{"formula": "calcite lutetium orthoborate", "case": "temperature: 300, carriers: electrons, doping: 19", "xc": "r2SCAN's bands with HSE06's correction to the gap (without spin-orbit coupling)", "calculated E_g of the input bands [eV]": 6.95}